Computed values

BiSbSeS$_{2}$ in R3m | DFT-LDA (remark: doubtful: the gap is so narrow that the bands may be inverted) | orientationally averaged effective hole mass (harmonic average) 0.614 m_e
cotunnite-type zirconium dioxide in Pnma | DFT (PBEsol) | orientationally averaged effective hole mass (harmonic average) 1.115 m_e